Crystal & Symmetry & Case & Method & Remark & Result \\
\hline
CaMo$_{6}$S$_{8}$ & No. 148 & uniaxial strain ∥ [0001]: -1.6% & revTPSS & doubtful & DOS near E$_{F}$ (about ±0.4 eV) 0.452 states/eV per atom \\
B$_{2}$NAs & No. 115 & under biaxial strain of +1% in the (110) plane & r2SCAN & - & strain along the (110) plane normal -0.478 % \\
SnMo$_{3}$Se$_{8}$ & No. 25 & - & rev-vdW-DF2 & - & ΔE$_{f}$ -0.41 eV per atom \\
GeSc$_{2}$Te$_{4}$ & No. 119 & at 3 GPa & PBEsol & - & unit-cell parameter a 5.730 Å; lattice parameter c 11.33 Å; ρ 6.009 g cm⁻³; mean nearest-neighbor separation 2.840 Å; avg. NN distance at the Sc site (6 neighbors) 2.861 Å \\
CdAuP3 & C2/m & -2% biaxial strain in the (010) plane & PBEsol & - & longest P bond length in the first coordination shell 2.597 Å; strain along the (010) plane normal 1.500 % \\
KCsHCl & No. 99 & uniaxial strain ∥ [001]: -1.2% & optB88-vdW & - & volume per atom 32.8 Å3/atom \\
TaNb2CN2 & Imm2 & +3% biaxial strain in the (001) plane & r2SCAN & - & volume per atom 11.3 Å3/atom \\
AgW & No. 221 & at 2 GPa & PBE & without LO-TO splitting & highest-frequency Γ mode without LO–TO splitting 156 cm^-1 \\